| formula | symmetry | functional | remark | ΔE$_{mix}$ vs. P2/m Sn$_{2}$GeSiO$_{8}$ and P2/m Zr$_{2}$GeSiO$_{8}$ [meV per atom] |
|---|---|---|---|---|
| ZrSnGeSiO8 | Pm | rigid-ion Morse (force field) | doubtful: the cell and its end members may not have kept one structure | 1.556 |